PBEsol gives orthorhombic C1 Ga1 La1 Sc1 Y1 (Pmmm) (1/1 SL) a calculated energy gap of 0.00 eV.